Task: estimate the LAK on r2SCAN geometries result for a Ga atom (bonded to 4 O; 2.44 Å from the defect) at interstitial H (charge +1; as a hydroxyl; nearest metals Ga at 2.4 Å, Ga at 2.5 Å, Zn at 2.8 Å, In at 3.4 Å and Zn at 3.5 Å) in amorphous In-Ga-Zn-O (In:Ga:Zn = 1:3:6) (remark: such values missed their lab check; a learned potential made the glass).
Answer: ⁷¹Ga quadrupolar coupling constant C_Q 20.7 MHz

Task: estimate the LAK on r2SCAN geometries result for a Ga atom (bonded to 5 O; to 4 O without the defect; 3.21 Å from the defect) at an O vacancy (charge 0; the missing O was bonded to 3 Ga; nearest metals Ga at 1.5 Å, Ga at 1.5 Å, Ga at 2.4 Å, Ga at 3.0 Å and Ga at 3.0 Å) in amorphous indium gallium oxide with an atomic In:Ga ratio of 1:2 (remark: such values missed their lab check; a learned potential made the glass).
Answer: ⁷¹Ga quadrupolar coupling constant C_Q -20.5 MHz

Q: What does HSE06 on r2SCAN geometries give for a Ga atom (bonded to 5 O; 3.16 Å from the defect) at an O vacancy with one H 3.4 Å away (charge -1; as H on metal; the missing O was bonded to 2 Ga and 2 Zn; the metals nearest to the vacant site are Zn at 1.3 Å, Zn at 1.6 Å, Ga at 2.3 Å, In at 2.8 Å and Ga at 3.2 Å) in amorphous phase of InGaZnO4 (3 K/ps quench) (remark: such values missed their lab check; a learned potential made the glass; it may ionize in a larger cell; metals trap two of the electrons, and in HSE06 such forms are almost never as stable as charge +1)?
A: The ⁷¹Ga quadrupolar coupling constant C_Q is -10.5 MHz.

Task: estimate the r²SCAN result for a Ga atom (bonded to 4 O; 3.23 Å from the defect) at interstitial H (charge +1; as a hydroxyl; nearest metals Ga at 2.5 Å, Zn at 2.6 Å, Ga at 3.2 Å, Zn at 3.3 Å and Ga at 3.3 Å) in amorphous Ga-Zn oxide (Ga:Zn = 2:1) (remark: such values missed their lab check; a learned potential made the glass; includes a lasting rearrangement of the glass).
Answer: ⁷¹Ga quadrupolar coupling constant C_Q 16.5 MHz and EFG tensor asymmetry 0.34

Q: What does LAK on r2SCAN geometries give for a Ga atom (bonded to 5 O; 2.49 Å from the defect) at an O vacancy with two H 4.2 and 7.2 Å away (charge +2; as one H on metal and a hydroxyl; the missing O was bonded to 3 Ga; the metals nearest to the vacant site are Ga at 1.9 Å, Ga at 2.2 Å, Ga at 2.3 Å, Ga at 3.0 Å and Ga at 3.0 Å) in amorphous In-Ga oxide (In:Ga = 1:5) (remark: such values missed their lab check; a learned potential made the glass)?
A: The ⁷¹Ga quadrupolar coupling constant C_Q is -34.6 MHz.

Q: What does LAK on r2SCAN geometries give for a Ga atom (bonded to 4 O; 3.96 Å from the defect) at an O vacancy (charge 0; the missing O was bonded to 2 Ga and 1 Zn; nearest metals Ga at 1.5 Å, Ga at 1.6 Å, Zn at 2.7 Å, Ga at 3.0 Å and Ga at 3.5 Å) in amorphous In-Ga-Zn-O (In:Ga:Zn = 1:4:1) (remark: such values missed their lab check; a learned potential made the glass)?
A: The ⁷¹Ga quadrupolar coupling constant C_Q is 15.7 MHz.

Task: estimate the LAK on r2SCAN geometries result for a Ga atom (bonded to 4 O and 1 H; to 4 O without the defect; 1.62 Å from the defect) at an O vacancy holding two H (charge 0; as two H on metals; the missing O was bonded to 3 Ga; nearest metals Ga at 1.6 Å, Ga at 2.1 Å, Ga at 2.4 Å, In at 3.3 Å and Ga at 3.4 Å) in amorphous In-Ga oxide (In:Ga = 1:1) (remark: such values missed their lab check; a learned potential made the glass; includes a lasting rearrangement of the glass).
Answer: ⁷¹Ga quadrupolar coupling constant C_Q -19.3 MHz

Q: What does HSE06 on r2SCAN geometries give for a Ga atom (bonded to 4 O; 3.00 Å from the defect) at interstitial H (charge -1; as a hydroxyl; nearest metals Ga at 2.3 Å, Zn at 2.4 Å, Zn at 2.6 Å, Zn at 2.7 Å and Zn at 2.9 Å) in amorphous gallium zinc oxide with an atomic Ga:Zn ratio of 1:1 (remark: such values missed their lab check; a learned potential made the glass; metals trap two of the electrons)?
A: The ⁷¹Ga quadrupolar coupling constant C_Q is -19.9 MHz.